| formula | space group | theory | electronic DOS in a window of about ±0.2 eV centered on the Fermi energy [states/eV per atom] | electron spin polarization in an energy window around EF [%] | largest local spin magnetic moment μ_spin [μB] |
|---|---|---|---|---|---|
| CoNi5 | P4/mmm | HSE03 | 0.513 | -59.41 | 2.138 |